Computed values

Ga4PAs3 [R3m, No. 160], -1.5% uniaxial strain along [0001] / GFN1-xTB (tight binding) / average volume per atom: 23 Å^3/atom
Sn2GeSiO8 [C2/m, No. 12] / DFT-PBE / CBM effective mass: 0.21 mₑ
MnFePtNi [Pmmm, No. 47], +3% uniaxial strain along [100], other dimensions held / DFT (LDA) / magnetic moment: 1.7 μB/atom
Cu2InAlSe4 [P-3m1] / DFT-r2SCAN / hole conductivity effective mass (directional harmonic mean): 0.624 mₑ